Crystal	System	Theory	Remark	Result
a (111) superlattice of perovskite BaTiO3 and BaZrO3	3 and 1 cation planes in turn, stress-free, space group P1, pseudocubic axes a ≤ b ≤ c, single domain at 0 K and fixed strain	DFT (PBEsol)	the same calculation in r2SCAN+rVV10 missed its lab check; functionals give different space groups; seems to include a switch that may be irreversible; the cell is polar, so this may be a frozen ferroelectric's response	permittivity between fields of ±1 MV/cm (normal to the layers) 159; polarization induced by 1 MV/cm (normal to the layers, in the stiffer sense) 8.38 μC/cm²; energy density stored at 1 MV/cm (normal to the layers, in the stiffer sense) 4.13 J/cm³; polarization induced by 1 MV/cm (normal to the layers, in the softer sense) 19.60 μC/cm²; energy density stored at 1 MV/cm (normal to the layers, in the softer sense) 5.54 J/cm³
CaO:Ba (rock salt, 4 Ba_Ca in 16 f.u.)	one stress-free quasi-random supercell, space group: P1, pseudocubic axes: a ≤ b ≤ c, single domain, temperature: 0 K, strain: fixed	r²SCAN+rVV10 with PBEsol's Born charges and ε∞	not checked against measurements	permittivity between fields of ±1 MV/cm (along a) 24.9; polarization induced by 1 MV/cm (along a, in the stiffer sense) 2.09 μC/cm²; energy density stored at 1 MV/cm (along a, in the stiffer sense) 1.04 J/cm³; polarization induced by 1 MV/cm (along a, in the softer sense) 2.14 μC/cm²; energy density stored at 1 MV/cm (along a, in the softer sense) 1.07 J/cm³
anatase TiO$_{2}$/ZrO$_{2}$ (100) superlattice	2 and 2 cation planes in turn, stress-free, space group P2/c, the ideal anatase cell's axes, single domain at 0 K and fixed strain	r²SCAN+rVV10 with PBEsol's Born charges and ε∞	this method missed its lab check	permittivity between fields of ±1 MV/cm (normal to the layers) 27.3; polarization induced by 1 MV/cm (normal to the layers) 2.33 μC/cm²; energy density stored at 1 MV/cm (normal to the layers) 1.16 J/cm³
a (111) superlattice of perovskite CaTiO3 and CaZrO3	2 and 2 cation planes in turn, stress-free, space group Pc, pseudocubic axes a ≤ b ≤ c, single domain at 0 K and fixed strain	DFT (LDA)	the same calculation in r2SCAN+rVV10 missed its lab check; r2SCAN+rVV10 overestimates undoped CaTiO3's permittivity	permittivity between fields of ±1 MV/cm (normal to the layers) 59.1; polarization induced by 1 MV/cm (normal to the layers, in the stiffer sense) 5.05 μC/cm²; energy density stored at 1 MV/cm (normal to the layers, in the stiffer sense) 2.49 J/cm³; polarization induced by 1 MV/cm (normal to the layers, in the softer sense) 5.24 μC/cm²; energy density stored at 1 MV/cm (normal to the layers, in the softer sense) 2.63 J/cm³
rutile TiO$_{2}$ with 3 B substituting for Ti and 1 B interstitial per 12 formula units	lowest-energy arrangement identified, unstressed, P1, a ≤ b in the ideal rutile setting, single-domain constant-strain response at 0 K	DFT (PBEsol)	the same calculation in r2SCAN+rVV10 missed its lab check; the rutile cell is partly reconstructed; the rutile cell can't hold a distortion that may lower it; the cell is polar, so this may be a frozen ferroelectric's response; undoped rutile TiO2 comes out much too soft	permittivity between fields of ±1 MV/cm (along a) 55.8; polarization induced by 1 MV/cm (along a, in the stiffer sense) 4.45 μC/cm²; energy density stored at 1 MV/cm (along a, in the stiffer sense) 2.19 J/cm³; polarization induced by 1 MV/cm (along a, in the softer sense) 5.25 μC/cm²; energy density stored at 1 MV/cm (along a, in the softer sense) 2.72 J/cm³
rutile TiO$_{2}$ supercell (16 formula units) containing 1 interstitial H plus 1 Gd substituting for Ti	lowest-energy arrangement identified, unstressed, P1, a ≤ b in the ideal rutile setting, single-domain constant-strain response at 0 K	r²SCAN+rVV10 with PBEsol's Born charges and ε∞	this method missed its lab check; the rutile cell can't hold a distortion that may lower it; seems to include a switch that may be irreversible; the cell is polar, so this may be a frozen ferroelectric's response; undoped rutile TiO2 comes out much too soft	permittivity between fields of ±1 MV/cm (along c) 260; polarization induced by 1 MV/cm (along c, in the stiffer sense) 15.31 μC/cm²; energy density stored at 1 MV/cm (along c, in the stiffer sense) 7.09 J/cm³; polarization induced by 1 MV/cm (along c, in the softer sense) 30.56 μC/cm²; energy density stored at 1 MV/cm (along c, in the softer sense) 11.95 J/cm³
8-formula-unit SrHfO$_{3}$ perovskite supercell with 4 Sn substituted for Hf	monodomain at 0 K and constant strain, one unstressed quasi-random configuration, SG P$\bar{1}$, pseudocubic lattice parameters a ≤ b ≤ c	r²SCAN+rVV10 with PBEsol's Born charges and ε∞	not checked against measurements	permittivity between fields of ±1 MV/cm (along a) 20.5; polarization induced by 1 MV/cm (along a) 1.73 μC/cm²; energy density stored at 1 MV/cm (along a) 0.86 J/cm³
perovskite BaTiO$_{3}$ containing 2 K-for-Ba substitution(s) and 1 O vacancy among 8 formula units	single-domain Cm phase, lowest-energy configuration sampled, clamped at its stress-free lattice, 0 K, pseudocubic axes ordered a ≤ b ≤ c	r²SCAN+rVV10 with PBEsol's Born charges and ε∞	this method missed its lab check; the cell is polar, so this may be a frozen ferroelectric's response	permittivity between fields of ±1 MV/cm (along b) 58.9; polarization induced by 1 MV/cm (along b, in the stiffer sense) 3.75 μC/cm²; energy density stored at 1 MV/cm (along b, in the stiffer sense) 1.78 J/cm³; polarization induced by 1 MV/cm (along b, in the softer sense) 6.50 μC/cm²; energy density stored at 1 MV/cm (along b, in the softer sense) 3.82 J/cm³
perovskite modification of KTaO$_{3}$	(111)-oriented film, biaxial strain +2%, space group Cm (No. 8), pc axes with a ≤ b ≤ c, single domain, 0 K, strain-clamped	r²SCAN+rVV10 with PBEsol's Born charges and ε∞	this method missed its lab check; functionals disagree on how polar it is; seems to include a switch that may be irreversible; the cell is polar, so this may be a frozen ferroelectric's response; the soft mode is very sensitive to the pseudopotentials	permittivity between fields of ±1 MV/cm (normal to the film) 249; polarization induced by 1 MV/cm (normal to the film, in the stiffer sense) 19.37 μC/cm²; energy density stored at 1 MV/cm (normal to the film, in the stiffer sense) 7.70 J/cm³
La–K co-substituted CaTiO$_{3}$ perovskite, 1 La + 1 K on Ca sites in a 8-f.u. cell	lowest arrangement found, stress-free, space group R3, pseudocubic axes a ≤ b ≤ c, single domain at 0 K and fixed strain	DFT (PBEsol)	the same calculation in r2SCAN+rVV10 missed its lab check; the perovskite cell's tilts and polarity may come from its cation order; seems to include a switch that may be irreversible; the cell is polar, so this may be a frozen ferroelectric's response; r2SCAN+rVV10 overestimates undoped CaTiO3's permittivity	permittivity between fields of ±1 MV/cm (along c) 338; polarization induced by 1 MV/cm (along c, in the stiffer sense) 7.42 μC/cm²; energy density stored at 1 MV/cm (along c, in the stiffer sense) 3.41 J/cm³; polarization induced by 1 MV/cm (along c, in the softer sense) 52.23 μC/cm²; energy density stored at 1 MV/cm (along c, in the softer sense) 3.39 J/cm³
(111)-oriented CaTiO$_{3}$/CaHfO$_{3}$ perovskite superlattice	P21/c symmetry, 1/1 cation layers per period, zero-stress geometry, a ≤ b ≤ c in pseudocubic notation, single-domain state at constant strain and 0 K	r²SCAN+rVV10 with PBEsol's Born charges and ε∞	this method missed its lab check; r2SCAN+rVV10 overestimates undoped CaTiO3's permittivity	permittivity between fields of ±1 MV/cm (normal to the layers) 44.6; polarization induced by 1 MV/cm (normal to the layers) 3.86 μC/cm²; energy density stored at 1 MV/cm (normal to the layers) 1.92 J/cm³
perovskite GdScO3	(110) film at +2% biaxial strain, space group Pnma, pseudocubic axes a ≤ b, single domain at 0 K and fixed strain	r²SCAN+rVV10 with PBEsol's Born charges and ε∞	not checked against measurements	permittivity between fields of ±1 MV/cm (normal to the film) 24.0; polarization induced by 1 MV/cm (normal to the film) 2.03 μC/cm²; energy density stored at 1 MV/cm (normal to the film) 1.02 J/cm³